Calculated properties

[DFT (r2SCAN)] InGaZnO4 (amorphous, quench rate = 270 K/ps), Zn atom (bonded to 4 O; to 5 O without the defect; 2.21 Å from the defect) at interstitial H (charge -1; as a hydroxyl; nearest metals Zn at 2.2 Å, Zn at 2.3 Å, In at 2.5 Å, In at 2.6 Å and In at 2.7 Å) (remark: not checked against measurements; a learned potential made the glass; metals trap two of the electrons, and in HSE06 such forms are almost never as stable as charge +1; includes a lasting rearrangement of the glass; without the cell's charged background, about 0.2 eV higher per unit of positive charge; with the core hole its sign may differ): initial-state Zn 1s core-level binding energy shift relative to the Zn average in the defect-free film = 0.14 eV, initial-state ΔBE(Zn 1s) vs. the same atom without the defect = 0.20 eV
[ωB97M-V//ωB97X-D3(BJ)] electron-induced cleavage of a free YCl3(PH3) molecule into neutral YCl3, the PH3⁺ fragment ion and 2 outgoing electrons (remark: not checked against measurements): thermochemical threshold Eth(0 K) = 10.65 eV
[rev-vdW-DF2] SiHMe3 adsorbed on Ru(0001), with a full layer of H in fcc hollows, non-dissociative adsorption, θ = 0.99 nm⁻² (remark: not checked against measurements): ΔE_ads (negative means binding) = -0.33 eV
[PBEsol ΔSCF on r2SCAN+rVV10 geometries] pristine Mo(110), Cl atom (bonded to 3 Mo of the surface; one of 2 alike) of the adsorbed product of the step WCl4* → WCl3* + Cl* (earlier: WCl5 dissociates at its bond to Cl), at a coverage of 0.89/nm² (remark: not checked against measurements; the product may have lower forms): Cl 2p3/2 binding energy plus the adsorbate-free surface's work function minus the 2p3/2 binding energy of Cl bonded to H in gaseous HCl = -3.29 eV
[hybrid DFT (HSE06)] AlN, defect pair of oxygen at the nitrogen position and carbon at the nitrogen position, energetically preferred configuration in each charge state (remark: not checked against measurements): lowest principal value of the force dipole tensor at defect charge q = +1, Fermi level at the top of the valence band (positive when it dilates the crystal) = 1.4 eV, intermediate principal double-force moment of the defect (elastic dipole, positive = expansive), charge +1, Fermi level at the top of the valence band = 3.0 eV, largest principal elastic dipole component, q = +1, Fermi level referenced to and set at the VBM (positive sign for lattice dilation) = 6.8 eV
[hybrid DFT (HSE06)] GaN, magnesium at the gallium position, charge 0, spin 1/2, about C1 symmetry, nucleus: N with 4 Ga at 1.94 to 1.96 Å, 3.13 Å from the atom with the most spin, mean of 2 alike (remark: may not be the lowest state of this charge; the cell is far too small for this state): ¹⁴N Fermi contact hyperfine constant = 0.50 MHz, axial part b of the ¹⁴N hyperfine interaction (A∥ = a_iso + 2b) = 1.51 MHz, e²Qq/h (¹⁴N) = 0.08 MHz, atomic spin population (Voronoi partitioning) = 0.027 electrons, s-orbital spin population in the atom's PAW sphere = 0.001 electrons, l = 1 component of the spin population in the atom's PAW sphere = 0.021 electrons
[optB86b-vdW on r2SCAN geometries] NTa (space group P-6m2), cobalt at the nitrogen position, rich limits from the elemental reference phases or the onset of spontaneous vacancy formation, neglecting secondary compound phases (remark: not checked against measurements): E_sol(Co), Ta-rich, μ_Co = E_bulk(Co) = 5.24 eV, E_sol(Co), N-rich, μ_Co = E_bulk(Co) = 7.91 eV
[rev-vdW-DF2//r2SCAN+rVV10] amorphous Si3N4 film surface with NH2 and NH site densities of 4.3 and 4.3 nm⁻², respectively, reaction N-H* + SiMe3(OMe) → N-SiMe3* + MeOH (SiMe3(OMe) = methoxytrimethylsilane), in-plane cell area 1.16 nm² (remark: r2SCAN+rVV10 missed its lab check on barriers; a higher saddle may lie on the way; its edge-sharing tetrahedra may be unusually reactive; one patch of a glass that a learned potential made; the slab has a lower form): activation barrier from the adsorbed state = 1.30 eV, apparent barrier (transition state vs. separated reactants) = 0.66 eV
[PBE0-D3(BJ)] gas-phase reaction ZrCp2Br2 → ZrCp2Br + Br (remark: not checked against measurements): bond-breaking enthalpy at 298 K = 355.6 kJ/mol, reaction entropy ΔSr (298 K, 1 bar) = 145 J/(mol K)
[RPBE//r2SCAN+rVV10] a-SiO2 (4.1 OH/nm²), etch step (*O)2SiCl2 + HF(g) → (*O)SiCl2F + *OH (HF breaking the Si-O back bond; once the site has reacted with 1 HCl), Si center, neighbors before reaction O (1.60 Å), O (1.61 Å), Cl (2.02 Å) and Cl (2.04 Å), scission of the 1.61 Å bond, 1.45 nm² cell (remark: r2SCAN+rVV10 missed its lab check on barriers; one patch of a glass that a learned potential made; one site of one small amorphous model; the surface is metastable, as it has a lower form): activation energy from the adsorbed state = 1.52 eV, E(TS) − E(separated reactants) = 1.23 eV, reverse barrier = 1.81 eV
[PBEsol on r2SCAN+rVV10 geometries] free-standing HfO2 slab (parent phase: polar orthorhombic Pca21, orientation: (100), cation layers: 6), polar axis c, 1×2 cell, bare, doped with 1 Al for Hf and 1 interstitial H per 51 Å² cell, dopants in the second cation layer (remark: the same calculation in r2SCAN+rVV10 missed its lab check; includes a lasting rearrangement of the host; the doped film is only metastable with the dopants in the middle): Al segregation energy ΔE_seg (mid-film reference, negative when energetically preferred) = -0.916 eV per Al
[r2SCAN ΔSCF on HSE06 geometries] a-Al2O3/ZnO(11-20), O atom (bonded to 3 Zn at 1.88 to 1.91 Å; 0.8 Å into the ZnO from the interface) in a stack (remark: atoms' shifts narrowly missed their lab check; one small model of the interface): O 1s XPS peak shift toward higher binding energy from the average position inside the ZnO = -0.67 eV
[CCSD(T)//ωB97X-D3(BJ)] the gas-phase dissociation CrH2 → CrH + H (remark: not checked against measurements): bond strength (BDE, 0 K) = 2.14 eV
[HSE06 on r2SCAN geometries] non-crystalline Ga2O3, Ga atom (bonded to 5 O at 1.86 to 1.98 Å), sample 3, generated by quenching, no defect introduced (remark: such values missed their lab check; a learned potential made the glass): ⁷¹Ga quadrupolar coupling constant C_Q = 10.2 MHz
[DFT (r2SCAN)] amorphous In-Ga-Zn oxide (In:Ga:Zn = 3:1:2), O atom (bonded to 2 In and 1 Ga; 3.80 Å from the defect) at an O vacancy holding one H (charge -1; as H on metal; the missing O was bonded to 2 In and 2 Zn; nearest metals In at 1.3 Å, In at 1.7 Å, In at 2.8 Å, Zn at 3.8 Å and Ga at 3.8 Å) (remark: not checked against measurements; a learned potential made the glass; metals trap two of the electrons, and in HSE06 such forms are almost never as stable as charge +1; without the cell's charged background, about 0.2 eV higher per unit of positive charge; with the core hole its sign may differ): initial-state O 1s core-level binding energy shift relative to the O average in the defect-free film = -0.43 eV, initial-state ΔBE(O 1s) vs. the same atom without the defect = -0.45 eV
[scalar-relativistic r2SCAN] yttrium–cadmium neutral-atom pair in isolation, putative electronic ground state: ΔE from the lowest to the next-lowest electronic configuration found at R = 1.3 Å = 0.43 eV, ΔE from the lowest to the next-lowest electronic configuration found at R = 1.4 Å = 0.24 eV, ΔE from the lowest to the next-lowest electronic configuration found at R = 1.5 Å = 0.08 eV, ΔE from the lowest to the next-lowest electronic configuration found at R = 1.6 Å = 0.13 eV, ΔE from the lowest to the next-lowest electronic configuration found at R = 1.8 Å = 0.49 eV, ΔE from the lowest to the next-lowest electronic configuration found at R = 2 Å = 0.63 eV
[hybrid DFT (HSE06)] Si, defect pair of a fluorine interstitial and a substitutional arsenic atom, charge +1, spin 1/2, about Cs symmetry, nucleus: As with 4 Si at 2.39 to 2.42 Å, part of the defect, 2.4 Å from the atom with the most spin (remark: this charge is never the stable one; probably depends on the cell's size): ⁷⁵As nuclear quadrupole coupling constant = -32.9 MHz, asymmetry of the EFG tensor = 0.57, atomic spin population (Voronoi partitioning) = 0.049 electrons, s-orbital spin population in the atom's PAW sphere = 0.020 electrons, l = 1 component of the spin population in the atom's PAW sphere = 0.005 electrons, d-projected spin magnetization within the atom's PAW sphere = 0.004 electrons
[transition-state theory on RPBE//r2SCAN+rVV10] α-AlF3(01-12) at its sixfold site, ligand transfer F* + AlCl(CH3)2 → CH3* + AlFCl(CH3), which hands CH3 to a top Al atom (originally bonded to 6 F), 1.92 nm² cell (remark: r2SCAN+rVV10 missed its lab check on barriers; a higher saddle may lie on the way; a lower path may exist; the barrier may be largely the molecule's release from another site; the products lie above the transition state; the saddle may be that of another motion): log10 of the rate constant (s⁻¹) from the adsorbed state at 150 °C = -5.0, log10 of the rate constant (s⁻¹) from the adsorbed state at 250 °C = -1.7, log10 of the rate constant (s⁻¹) from the adsorbed state at 350 °C = 0.5
[HSE06 ΔSCF on r2SCAN+rVV10 geometries] pristine monoclinic HfO2(-111), Cl atom (bonded to Hf of the surface) of the adsorbed product of the step SiMe3Cl → SiMe3* + Cl*, at a coverage of 0.76/nm² (remark: not checked against measurements; the product may have lower forms): core-level shift (CLS) of Cl 2p3/2 with respect to Cl bound to Si in the free chlorotrimethylsilane molecule = -2.58 eV
[r2SCAN-D4/SMD//B3LYP-D4] aqueous cleavage of the Sn-O bond of Sn(OH)3-OIn(OH)2(H2O) (a cluster model of an oxide of In, Ga, Zn or Sn, such as IGZO or ITO) by HF with H3O⁺, via initial addition of the incoming ligand to the metal, 1 M etchant as a preformed complex, 3 added explicit waters (remark: this method missed its lab check; the metal has fewer neighbors than in many solids, so may react far more easily than its film; the metal may hold too few waters; ωB97M-V's barriers on metals are below measured ones; forms with a further bridge, which can be much lower, were left out): Gibbs energy of activation at 25 °C taken as the largest increase from the reactants or any preceding minimum = 58.2 kJ/mol, log10 of the per-bond transition state theory rate in s⁻¹ at 25 °C with 1 M preformed etchant complex = 2.6
[optB88-vdW//r2SCAN+rVV10] a-Al2O3 (7.2 OH/nm²), reaction WOCl4 → WOCl3* + Cl* (with one of the surface's O pulled off it and onto the W in the product's settled form), in-plane cell area 1.11 nm² (remark: not checked against measurements; one patch of a glass that a learned potential made; other bonds change too; the slab has a lower form): ΔEr for forming the adsorbed products from the non-interacting reactants, with the surface annealed = -2.11 eV
[rev-vdW-DF2] reaction Ti(CH3CH(CH3)O)2N* + H* → Ti(CH3CH(CH3)O)N* + CH3CH(CH3)OH* on N/Ti-terminated TiN(100) (remark: the saddle is only one stage's, and another may be higher; DFT didn't follow the whole path): Ti-O bond length in the transition state (breaking bond) = 3.66 Å, oxygen-hydrogen distance in the activated complex (bond being formed) = 0.99 Å, magnitude of the imaginary frequency at the transition state in the rigid-slab approximation = 39 cm⁻¹, net adsorbate charge at the transition state from Bader analysis = -0.61 e, ZPE correction to the forward barrier = 0.14 eV
[DFT-PBEsol] hydroxylated w-ZnO(10-10) with terminal OH, bridging OH and H2O coverages of 3.0, 3.0 and 3.0 nm⁻² respectively, band of the Zn-O stretch of OH bonded to Zn (mixed with the torsion of OH bonded to Zn; 4 modes per cell), 1.3 nm² per periodic cell (remark: not checked against measurements; rough, from few k-points): infrared intensity per cell, sum of the two in-plane polarizations = 210 km/mol
[DFT (r2SCAN)] missing oxygen atom in amorphous In-Ga-Zn oxide with In, Ga and Zn in the atomic ratio 5:1:6, N = 162 atoms, sample 1, EF − E_CBM = 0, with respect to ½O2 (remark: a learned potential made the glass; not checked against measurements; the highest saddle's energy is only estimated): E_f + Em (lowest formation energy, long-range migration barrier), q = +2 = 2.36 eV
[optB88-vdW//rev-vdW-DF2] SiF2* → SiF* + F* on Ir(211) (remark: the same calculation in rev-vdW-DF2 missed its lab check): intrinsic activation energy of the surface step, from the adsorbed reactant = 0.94 eV, saddle-point energy with respect to the gaseous reactant = -2.38 eV
[r2SCAN+rVV10] free-standing (112) slab of tetragonal (P42/nmc) ZrO2 with 8 cation layers, each surface loses 3 O per 37 Å² cell and gains 2 F per O lost, hkl referred to a 3.6 × 3.6 × 5.2 Å cell (remark: not checked against measurements): bulk energy difference ΔE, parent phase minus monoclinic (P21/c) phase = 60.9 meV per cation
[r2SCAN+SOC] LaZn4 (space group Cmcm), r2SCAN structure, axes c < a < b: ballistic conductance per unit area across the (001) plane = 0.484 ×10¹⁵ S/m², ballistic conductance per unit area across the (100) plane = 0.398 ×10¹⁵ S/m², ballistic conductance per unit area across the (010) plane = 0.393 ×10¹⁵ S/m², ballistic conductance per unit area across the (110) plane = 0.401 ×10¹⁵ S/m², ballistic conductance per unit area across the (101) plane = 0.446 ×10¹⁵ S/m², ballistic conductance per unit area across the (011) plane = 0.473 ×10¹⁵ S/m²
[HSE06 on r2SCAN geometries] amorphous multicomponent oxide with In, Ga and Zn cations in a mole ratio of 3:1:1, H on metal at an O vacancy holding one H (charge +1) (remark: such values missed their lab check, which had only other elements; a learned potential made the glass; some sites include a lasting rearrangement of the glass): mean magnitude of the ²H quadrupolar coupling constant C_Q over 12 sites = 0.054 MHz, minimum magnitude of the ²H quadrupolar coupling constant C_Q over 12 sites = 0.017 MHz, largest ²H NMR quadrupolar coupling magnitude C_Q in a set of 12 sites = 0.084 MHz, ²H C_Q magnitude std. dev. (1σ, 12 sites) = 0.018 MHz, size of the quadrupole coupling C_Q of ²H (mean over the 3 sites where it's bonded to 2 In) = 0.064 MHz, size of the quadrupole coupling C_Q of ²H (mean over the 4 sites where it's bonded to 1 In and 1 Ga) = 0.054 MHz
[r2SCAN+rVV10//rev-vdW-DF2] SiFCH3* → CH3* + SiF* on Si-terminated IrSi(011) (lattice parameters b < a < c) (remark: the same calculation in rev-vdW-DF2 missed its lab check): intrinsic activation energy of the surface step, from the adsorbed reactant = 0.94 eV
[DFT (r2SCAN)] amorphous multicomponent oxide with In, Ga and Zn cations in a mole ratio of 2:1:1, O atom (bonded to 2 In and 1 Ga; 2.76 Å from the defect) at an O vacancy holding two H (charge +2; as one H on metal and a hydroxyl; the missing O was bonded to 2 Ga and 1 Zn; nearest metals Ga at 1.8 Å, Ga at 1.9 Å, Zn at 2.1 Å, Ga at 2.5 Å and Ga at 3.7 Å) (remark: not checked against measurements; a learned potential made the glass; without the cell's charged background, about 0.2 eV higher per unit of positive charge; with the core hole its sign may differ): initial-state O 1s core-level binding energy shift relative to the O average in the defect-free film = -0.10 eV, initial-state ΔBE(O 1s) vs. the same atom without the defect = 0.10 eV
[transition-state theory on r2SCAN+rVV10] bare Cu(111) surface, reaction [C5H9O2]* + HfCp(NMe2)3 → NMe2* + [C5H9O2]Hf(C5H5)(NMe2)2* (HfCp(NMe2)3 = (cyclopentadienyl)tris(dimethylamido)hafnium) at a full inhibitor layer of pivalic acid (bound by tBuCOOH → C5H9O2* + ½ H2; 3.4 per nm²), less one molecule per cell,, 1.48 nm² slab cell, gas phase at 10 Pa (remark: not checked against measurements; a lower path may exist; a product has no bond to the surface, and might desorb; with estimated vibrations): lg(r_net / s⁻¹) per site, competing pathways excluded, T = 150 °C = -6.2, lg(r_net / s⁻¹) per site, competing pathways excluded, T = 250 °C = -5.5, lg(r_net / s⁻¹) per site, competing pathways excluded, T = 350 °C = -5.3
[DFT (r2SCAN)] w-Al0.67Sc0.33N:B with B at 12.5% of cation sites, unstressed, disorder represented by a single Al26Sc16B6N48 quasirandom cell: clamped static relative permittivity perpendicular to the c axis = 10.62, static dielectric constant parallel to c at constant strain, ε∥^S = 16.46